formula & symmetry & functional & remark & result \\
\hline
Na2 Pb3 S4 & C2/m, no. 12 & r²SCAN + SOC & - & spin-orbit-induced spin splitting in the valence band 0.00 meV; linear spin-splitting coefficient for holes 0.00 eV Å; spin splitting of the conduction band 0.00 meV; CB spin-splitting coefficient α 0.00 eV Å \\
As2 P1 S1 Y4 & P2/m, no. 10 & r2SCAN & metallic, and in good metals electrons carry most of the heat & bulk-to-shear modulus ratio 1.43; longitudinal sound velocity 5.79 km/s; shear wave velocity 3.48 km/s; average speed of sound 3.85 km/s; Debye temperature θD 401 K; glass limit of κ_lat 0.87 W/m·K \\